Calculated properties

KRhS2 (C2/m) by PET-OMat-S (machine-learned potential) -> bulk modulus 66 GPa
(010) N5 Ti3 Zr2 surface (Immm, No. 71), 8.8-Å-thick slab by PBEsol -> density of states within about 0.2 eV of the Fermi level 0.493 states/eV per atom
PdNiCu (I4mm) by EAM (force field) -> lowest optical phonon at the zone centre (negative if imaginary) 128.0 cm⁻¹
Ge1 Hf3 (P1, No. 1), Ge-site Al, sublattice concentration 1/8 by r2SCAN -> density of states within about 0.4 eV of the Fermi level 0.828 states/eV per atom
Mo2 S3 Se1 (Pm, No. 6), two-dimensional (2D) nanosheet, 3L by HSE06+D3 -> mean distance to the nearest neighbour 2.401 Å, height between the outermost atoms 15.94 Å, mean spacing of the layers 6.346 Å
NbMoWSe6 (Cm) by r2SCAN (remark: doubtful: it includes the strain energy of another functional's geometry) -> formation energy -0.77 eV per atom
Sc4C2F3, sheet by LDA -> work function 4.40 eV
Cr1 K1 O6 Os1 (P312, No. 149) by HSE06 (remark: not the ground state) -> calculated band gap 0.77 eV
Ni8 Rh1 Ta2 (P$\bar{1}$, No. 2) by PBEsol (remark: doubtful: the average over energy may be far from the value at the Fermi level itself, and can even change the other way) -> density of states within about 0.4 eV of the Fermi level 1.027 states/eV per atom
VCo2Si3 (R3m), Mn substituting for Co (next to 5 Si and 3 V), 1 in 8 by r2SCAN -> lattice constant a 3.738 Å, lattice constant c 19.24 Å, mean distance from the doped site to its 8 nearest neighbours 2.311 Å, change in volume per atom 0.634 %
Fe1 Ir1 V6 (Pm$\bar{3}$, No. 200) by LDA -> density of states within about 0.4 eV of the Fermi level 0.821 states/eV per atom
Cd2 O3 Zn1 (Imm2, No. 44), Cd-site Ga, sublattice concentration 1/10 by PBEsol -> substitution energy -2.21 eV
Cu2 Ni1 Sn1 (P4/nmm, No. 129) by HISS -> calculated band gap 0.00 eV
Cu6 In6 La1 (C2/m, No. 12), Cu-site Mn (site 1 of 2), sublattice concentration 1/12 by PET-OMat-S (machine-learned potential) -> substitution energy 0.39 eV
Sr2Ni3RuGe4 (C222) by r2SCAN -> mean distance from Ni to its 4 nearest neighbours 2.363 Å
Cd1 S4 Se2 Zn5 (Pm, No. 6), neutral S antisite on the Se site (site 1 of 2), 24-atom supercell, elemental reference states by r2SCAN -> formation energy -0.20 eV
Co1 Nb6 Rh1 (Pm$\bar{3}$, No. 200) by HSE06 -> volume 16.3 Å³ per atom
Cu1 Rh1 V6 (Pm$\bar{3}$, No. 200), neutral Rh monovacancy, 32-atom supercell, elemental reference states by BLYP (remark: doubtful: it includes the strain energy of another functional's geometry) -> formation energy 3.29 eV
ruthenium triiodide (R$\bar{3}$, No. 148), two-dimensional (2D) nanosheet, 2L by rVV10 -> density of states within about 0.2 eV of the Fermi level 1.201 states/eV per atom
Fe5Co2Rh (I4/mmm) by LDA -> magnetic moment 2.20 μB per atom
Mo3 Nb1 V1 (C2/c, No. 15), Mo-site W (next to 7 Mo, 6 Nb and 1 V), sublattice concentration 1/18 by r²SCAN+rVV10 (remark: doubtful: it includes the strain energy of another functional's geometry) -> substitution energy 0.01 eV
S7 Sn3 Te1 Ti1 (P3m1, No. 156), S-site Se (site 2 of 7), sublattice concentration 1/21 by LDA (remark: doubtful: it includes the strain energy of another functional's geometry) -> substitution energy 0.32 eV
Mg1 Te3 Zn2 (P2$_1$, No. 4), Zn-site Au (site 1 of 2), sublattice concentration 1/8 by PBEsol -> substitution energy 1.39 eV
Se4 Ti1 Zr1 (P2/m, No. 10) by rev-vdW-DF2 -> density of states within about 0.4 eV of the Fermi level 0.280 states/eV per atom